First-principles data

compound & space group & method & remark & result \\
\hline
Bi4Se3S5 & Cm & PET-OMAD-S+D3(BJ) (machine-learned potential) & - & highest Γ-point phonon frequency of the simulation cell 384.8 cm-1; mixing enthalpy with respect to C2/m BiSe$_{2}$ and C2/m BiS$_{2}$ 11.88 meV atom⁻¹ \\
CsRb$_{3}$Pb$_{4}$Br$_{12}$ & Im$\bar{3}$m & PET-OMAD-S (machine-learned potential) & - & highest Γ-point phonon frequency of the simulation cell 164.9 cm-1 \\
Sr$_{2}$LaLuF$_{10}$ & C2 & SevenNet-0 (machine-learned potential) & - & highest Γ-point phonon frequency of the simulation cell 422.9 cm-1 \\
Ba5SrTa2N6 & Amm2 & PET-MAD-S 1.6+D3(BJ) (machine-learned potential) & - & highest Γ-point phonon frequency of the simulation cell 726.5 cm-1 \\
cubic potassium cadmium trifluoride & - & DFT (PBEsol) & - & highest Γ-point phonon frequency of the simulation cell 513.8 cm-1 \\
Ba$_{2}$La$_{6}$Te$_{5}$S$_{3}$ & Imm2 & SevenNet-l3i5 (machine-learned potential) & - & highest Γ-point phonon frequency of the simulation cell 225.6 cm-1; mixing enthalpy with respect to Cmmm BaLa$_{3}$Te$_{4}$ and Cmmm BaLa$_{3}$S$_{4}$ 77.92 meV atom⁻¹ \\
BaSrCaRuO$_{6}$ & F$\bar{4}$3m & SevenNet-0 (machine-learned potential) & not the ground state & highest Γ-point phonon frequency of the simulation cell 728.1 cm-1 \\
SrCa$_{3}$Sn$_{2}$O$_{8}$ & Amm2 & rigid-ion Morse (force field) & - & highest Γ-point phonon frequency of the simulation cell 924.3 cm-1 \\
Hf4ZrTiN4O6 & Cm & MACE-MPA-0+D3(BJ) (machine-learned potential) & - & highest Γ-point phonon frequency of the simulation cell 682.4 cm-1; mixing enthalpy with respect to Amm2 Hf$_{2}$TiN$_{2}$O$_{3}$ and Amm2 Hf$_{2}$ZrN$_{2}$O$_{3}$ 4.863 meV atom⁻¹ \\
Ti$_{4}$Ni$_{3}$Ag$_{5}$Al$_{4}$ & P$\bar{4}$3m & SevenNet-0 (machine-learned potential) & - & highest Γ-point phonon frequency of the simulation cell 335.7 cm-1; mixing enthalpy with respect to Fm$\bar{3}$m TiAg$_{2}$Al and Fm$\bar{3}$m TiNi$_{2}$Al 84.21 meV atom⁻¹ \\
W$_{2}$AlInO$_{8}$ & P$\bar{3}$m1 & PET-OMat-S (machine-learned potential) & - & highest Γ-point phonon frequency of the simulation cell 944.8 cm-1 \\
Sr$_{4}$CaCdPNBi$_{2}$ & P4mm & BEEF-vdW & - & highest Γ-point phonon frequency of the simulation cell 515.3 cm-1 \\